DFT results

Task: estimate the TASK on r2SCAN geometries result for heavily magnesium-doped BP (F-43m, 2.7×10²¹ dopant atoms/cm³ on 6.25% of the boron sites) (periodically repeated neutral dopants, lattice constants fixed at the undoped r2SCAN values, no SOC) (remark: the same calculation in HSE06 missed its lab check).
Answer: optical effective mass (undoped host with as many holes in rigid bands) 0.403 m_e and unscreened plasma energy (undoped host with as many holes in rigid bands) 3.03 eV

Task: estimate the r²SCAN result for heavily cadmium-doped BAs (F-43m, 1.1×10²¹ dopant atoms/cm³ on 3.12% of the boron sites) (periodically repeated neutral dopants, lattice constants fixed at the undoped r2SCAN values, no SOC) (remark: the same calculation in HSE06 missed its lab check).
Answer: optical effective mass (undoped host with as many holes in rigid bands) 0.347 m_e and unscreened plasma energy (undoped host with as many holes in rigid bands) 2.13 eV

Q: What does HSE06 on r2SCAN geometries give for sulfur-doped AlP (F-43m) with a dopant concentration of 3.8×10²⁰ atoms/cm³ (1.56% of the phosphorus replaced) (periodically repeated neutral dopants, lattice constants fixed at the undoped r2SCAN values, no SOC) (remark: this method missed its lab check)?
A: The optical effective mass (undoped host with as many electrons in rigid bands) is 0.375 m_e and the unscreened plasma energy (undoped host with as many electrons in rigid bands) is 1.18 eV.

Q: What does TASK on r2SCAN+rVV10 geometries give for HfS2 (P-3m1) with 1.04% of the S sites occupied by Br (3.1×10²⁰ cm⁻³) (bulk layered structure, periodically repeated neutral impurities, r2SCAN+rVV10 lattice of the pure host, spin-orbit coupling not included) (remark: the same calculation in HSE06 missed its lab check)?
A: The optical effective mass (undoped host with as many electrons in rigid bands) is 0.680 m_e and the unscreened plasma energy (undoped host with as many electrons in rigid bands) is 0.793 eV.

Q: What does r²SCAN give for silicon-doped AlSb (F-43m) with a dopant concentration of 5.4×10²⁰ atoms/cm³ (3.12% of the antimony replaced) (periodic impurity array (q = 0), undoped r2SCAN+rVV10 latt. params., w/o SOC) (remark: the same calculation in HSE06 missed its lab check)?
A: The optical effective mass (undoped host with as many holes in rigid bands) is 0.417 m_e and the unscreened plasma energy (undoped host with as many holes in rigid bands) is 1.33 eV.